Computed values

Q: What does PBEsol give for Mg2CuInSe4 (space group P1, no. 1) (54% unlike-species pairs, Cm ordering)?
A: The energy relative to the Cm order with 46% unlike pairs is 14.51 meV/atom.

Task: estimate the PBEsol result for SrMg3PbN4 (space group P1, no. 1) (36% unlike-species pairs, Cm ordering) (remark: doubtful: it relaxed to a cell whose proportions differ from the given one's by over 8%).
Answer: energy relative to the Cm order with 46% unlike pairs -0.001 meV/atom

Task: estimate the PET-OMAD-S (machine-learned potential) result for Pt2S2SeTe (space group P1) (P1 order with 58% unlike pairs) (remark: doubtful: it includes the strain energy of another functional's geometry).
Answer: energy relative to the Cm order with 46% unlike pairs -5.390 meV/atom